Simulation summary

amorphous In-Ga-Zn oxide (In:Ga:Zn = 1:1:2), O atom (bonded to 1 In, 1 Ga and 1 Zn; to 1 In, 1 Ga and 2 Zn without the defect; 3.16 Å from the defect) at an O vacancy with one H 4.8 Å away (charge -1; as H on metal; the missing O was bonded to 1 In and 2 Zn; the metals nearest to the vacant site are In at 1.4 Å, Zn at 2.0 Å, Zn at 2.5 Å, Zn at 3.1 Å and Zn at 3.3 Å); LAK on r2SCAN geometries (remark: such values missed their lab check; a learned potential made the glass; metals trap two of the electrons, and in HSE06 such forms are almost never as stable as charge +1); ¹⁷O NMR quadrupolar coupling parameter C_Q: -4.94 MHz
amorphous oxide of In and Ga in the atomic ratio 2:1, O atom (bonded to 2 In and 1 Ga; 2.66 Å from the defect) at an O vacancy holding two H (charge 0; as two H on metals; the missing O was bonded to 4 In; nearest metals In at 2.2 Å, In at 2.2 Å, In at 2.3 Å, In at 2.4 Å and Ga at 3.7 Å); r2SCAN (remark: such values missed their lab check; a learned potential made the glass); ¹⁷O NMR quadrupolar coupling parameter C_Q: 4.92 MHz; EFG asymmetry parameter η: 0.61
amorphous In-Ga-Zn-O (In:Ga:Zn = 3:2:1), O atom (bonded to 1 In and 2 Ga; 3.80 Å from the defect) at an O vacancy (charge 0; the missing O was bonded to 2 In, 1 Ga and 1 Zn; nearest metals In at 1.7 Å, Ga at 1.8 Å, Zn at 2.2 Å, In at 2.4 Å and In at 3.4 Å); HSE06 on r2SCAN geometries (remark: such values missed their lab check; a learned potential made the glass; the sign means little, as η is near 1); ¹⁷O NMR quadrupolar coupling parameter C_Q: 4.23 MHz
amorphous oxide of In and Zn in the atomic ratio 1:5, O atom (bonded to 5 Zn; to 4 Zn without the defect; 3.37 Å from the defect) at interstitial H (charge -1; as a hydroxyl; nearest metals Zn at 2.0 Å, Zn at 2.3 Å, Zn at 2.5 Å, Zn at 2.5 Å and Zn at 2.8 Å); LAK on r2SCAN geometries (remark: such values missed their lab check; a learned potential made the glass; it may ionize in a larger cell; metals trap two of the electrons, and in HSE06 such forms are almost never as stable as charge +1); ¹⁷O NMR quadrupolar coupling parameter C_Q: -2.05 MHz
amorphous oxide of Ga and Zn in the atomic ratio 1:1, O atom (bonded to 1 Ga and 2 Zn at 1.88 to 1.96 Å), defect-free, quenched sample 4; HSE06 on r2SCAN geometries (remark: such values missed their lab check; a learned potential made the glass); ¹⁷O NMR quadrupolar coupling parameter C_Q: 4.80 MHz
amorphous In-Ga-Zn-O (In:Ga:Zn = 1:2:1), O atom (bonded to 1 In, 2 Ga and 1 Zn at 1.88 to 2.30 Å), defect-free, quenched sample 6; r2SCAN (remark: such values missed their lab check; a learned potential made the glass); ¹⁷O NMR quadrupolar coupling parameter C_Q: -3.17 MHz; EFG asymmetry parameter η: 0.29
amorphous In-Ga-Zn-O (In:Ga:Zn = 1:3:6), O atom (bonded to 2 Ga and 1 Zn at 1.85 to 1.99 Å), defect-free, quenched sample 7; HSE06 on r2SCAN geometries (remark: such values missed their lab check; a learned potential made the glass); ¹⁷O NMR quadrupolar coupling parameter C_Q: 6.14 MHz
amorphous oxide of In and Zn in the atomic ratio 2:1, O atom (bonded to 2 In and 2 Zn at 1.98 to 2.26 Å), defect-free, quenched sample 6; HSE06 on r2SCAN geometries (remark: such values missed their lab check; a learned potential made the glass); ¹⁷O NMR quadrupolar coupling parameter C_Q: -3.58 MHz
amorphous oxide of In and Ga in the atomic ratio 1:5, O atom (bonded to 3 Ga; 2.71 Å from the defect) at interstitial H (charge -1; as a hydroxyl; nearest metals Ga at 2.3 Å, Ga at 2.5 Å, Ga at 2.6 Å, Ga at 2.7 Å and Ga at 2.9 Å); LAK on r2SCAN geometries (remark: such values missed their lab check; a learned potential made the glass; metals trap two of the electrons, and in HSE06 such forms are almost never as stable as charge +1; includes a lasting rearrangement of the glass); ¹⁷O NMR quadrupolar coupling parameter C_Q: 6.10 MHz
amorphous oxide of In and Zn in the atomic ratio 5:1, O atom (bonded to 2 In and 2 Zn; 2.68 Å from the defect) at an O vacancy holding two H (charge +2; as one H on metal and a hydroxyl; the missing O was bonded to 3 In; nearest metals In at 2.0 Å, In at 2.1 Å, In at 2.3 Å, Zn at 3.4 Å and In at 3.6 Å); r2SCAN (remark: such values missed their lab check; a learned potential made the glass; the sign means little, as η is near 1); ¹⁷O NMR quadrupolar coupling parameter C_Q: 1.02 MHz; EFG asymmetry parameter η: 0.91
amorphous In-Ga-Zn-O (In:Ga:Zn = 2:3:1), O atom (bonded to 3 Ga; 3.72 Å from the defect) at an O vacancy holding two H (charge +2; as one H on metal and a hydroxyl; the missing O was bonded to 1 In and 2 Ga; nearest metals Ga at 1.8 Å, In at 2.2 Å, Ga at 2.5 Å, Ga at 3.4 Å and Ga at 3.8 Å); r2SCAN (remark: such values missed their lab check; a learned potential made the glass); ¹⁷O NMR quadrupolar coupling parameter C_Q: 6.27 MHz; EFG asymmetry parameter η: 0.01
amorphous oxide of Ga and Zn in the atomic ratio 2:1, O atom (bonded to 1 Ga and 2 Zn; 3.48 Å from the defect) at an O vacancy holding one H (charge +1; as H on metal; the missing O was bonded to 2 Ga and 2 Zn; nearest metals Ga at 2.2 Å, Zn at 2.4 Å, Ga at 2.4 Å, Zn at 2.6 Å and Ga at 3.5 Å); r2SCAN (remark: such values missed their lab check; a learned potential made the glass); ¹⁷O NMR quadrupolar coupling parameter C_Q: 5.25 MHz; EFG asymmetry parameter η: 0.84
amorphous oxide of In and Ga in the atomic ratio 3:1, O atom (bonded to 4 In; 3.13 Å from the defect) at an O vacancy holding two H (charge 0; as two H on metals; the missing O was bonded to 3 In and 1 Ga; nearest metals In at 2.1 Å, Ga at 2.2 Å, In at 2.3 Å, In at 2.4 Å and In at 3.3 Å); LAK on r2SCAN geometries (remark: such values missed their lab check; a learned potential made the glass); ¹⁷O NMR quadrupolar coupling parameter C_Q: -1.65 MHz
amorphous In-Ga-Zn-O (In:Ga:Zn = 2:1:1), O atom (neighbours In at 2.07 Å (which has 5 O), In at 2.23 Å (6 O), In at 2.27 Å (6 O), In at 2.39 Å (5 O); 2.26 Å from the defect) at an O vacancy (charge +2; the missing O was bonded to 3 In and 1 Ga; nearest metals In at 2.2 Å, In at 2.3 Å, Ga at 2.4 Å, In at 2.5 Å and In at 3.3 Å); LAK on r2SCAN geometries (remark: such values missed their lab check; a learned potential made the glass); ¹⁷O NMR quadrupolar coupling parameter C_Q: 2.33 MHz; EFG asymmetry parameter η: 0.76
amorphous oxide of In and Ga in the atomic ratio 1:2, O atom (bonded to 1 In and 2 Ga; 2.45 Å from the defect) at interstitial H (charge -1; as H on metal; nearest metals Ga at 1.6 Å, Ga at 2.0 Å, Ga at 2.9 Å, Ga at 3.0 Å and In at 3.1 Å); HSE06 on r2SCAN geometries (remark: such values missed their lab check; a learned potential made the glass; usually not the lowest form at this charge); ¹⁷O NMR quadrupolar coupling parameter C_Q: 5.22 MHz
amorphous In-Ga-Zn-O (In:Ga:Zn = 1:3:2), O atom (bonded to 3 Ga; 3.50 Å from the defect) at an O vacancy (charge +2; the missing O was bonded to 1 In, 2 Ga and 1 Zn; nearest metals In at 2.1 Å, Zn at 2.3 Å, Ga at 2.4 Å, Ga at 2.4 Å and In at 2.8 Å); HSE06 on r2SCAN geometries (remark: such values missed their lab check; a learned potential made the glass); ¹⁷O NMR quadrupolar coupling parameter C_Q: 4.99 MHz